Within ωB97M-V//ωB97X-D3(BJ), gaseous MoOI2 (remark: the singlet is spin-contaminated, so the true gap may be twice this) is found to have a ΔE(triplet → singlet) of 28.8 kJ/mol.